Calculations on the Cu_{i} defect in 3C-silicon carbide (in the q = +1 charge state) with HSE06 yield a distance from Cu to C (the 4 nearest C) of 1.96 Å, a stretching force constant between Cu and C (the 4 nearest C) of 10.1 eV/Å², a distance from Cu to Si (the 6 nearest Si) of 2.29 Å and a stretching force constant between Cu and Si (the 6 nearest Si) of 6.0 eV/Å². With r2SCAN, we obtain for the Cu_{C} defect in cubic diamond (carbon) (q = -1, spin state 2S = 2) (remark: rough, as its spin state depends on the k-points) a distance from Cu to C (the nearest C) of 1.76 Å, a stretching force constant between Cu and C (the nearest C) of 24.4 eV/Å², a distance from Cu to C (the 2nd nearest C) of 1.76 Å, a stretching force constant between Cu and C (the 2nd nearest C) of 23.1 eV/Å², a distance from Cu to C (the 3rd to 4th nearest C) of 1.80 Å and a stretching force constant between Cu and C (the 3rd to 4th nearest C) of 18.1 eV/Å².